{"compound": "monoclinic HfO2", "system": "N(i)–N(i) complex, charge -2, at a 3-fold site of O, C1 symmetry, atom: the other of the defect's two N, with 1 N and 4 Hf as neighbours", "method": "r2SCAN meta-GGA", "Einstein frequency along the stiffest axis (all other atoms fixed) [1/cm]": 1155, "Einstein-oscillator wavenumber ν̃_E for one atom vibrating along its second-stiffest axis in an otherwise rigid lattice [1/cm]": 597, "Einstein-oscillator wavenumber ν̃_E for one atom vibrating along its axis of smallest force constant in an otherwise rigid lattice [1/cm]": 468}
{"compound": "β-Si3N4", "system": "C(N)–O(i) complex, charge 0, Cs symmetry, atom: the defect's C, with 1 O and 3 Si as neighbours", "method": "PBEsol at r²SCAN's lattice", "Einstein frequency along the stiffest axis (all other atoms fixed) [1/cm]": 864}
{"compound": "4H-SiC", "system": "H(i) center, 4H polytype, charge -1, C3v symmetry, atom: the defect's H, with 4 Si and 3 C as neighbours", "method": "r2SCAN meta-GGA", "Einstein frequency along the stiffest axis (all other atoms fixed) [1/cm]": 1462, "Einstein-oscillator wavenumber ν̃_E for one atom vibrating along its second-stiffest axis in an otherwise rigid lattice [1/cm]": 1434, "Einstein-oscillator wavenumber ν̃_E for one atom vibrating along its axis of smallest force constant in an otherwise rigid lattice [1/cm]": 1425}
{"compound": "Si", "system": "Ge(Si)–N(Si) complex, charge +1, C3v symmetry, atom: the defect's N, with 3 Si and 1 Ge as neighbours", "method": "r2SCAN meta-GGA", "remark": "may depend on the cell's size and k-points", "Einstein frequency along the stiffest axis (all other atoms fixed) [1/cm]": 473, "Einstein-oscillator wavenumber ν̃_E for one atom vibrating along its second-stiffest axis in an otherwise rigid lattice [1/cm]": 468, "Einstein-oscillator wavenumber ν̃_E for one atom vibrating along its axis of smallest force constant in an otherwise rigid lattice [1/cm]": 344}
{"compound": "α-quartz SiO2", "system": "N(O)–Sn(Si) complex, charge -1, C1 symmetry, atom: the defect's N, with 1 Si and 1 Sn as neighbours", "method": "RPBE at r²SCAN's lattice", "Einstein frequency along the stiffest axis (all other atoms fixed) [1/cm]": 959}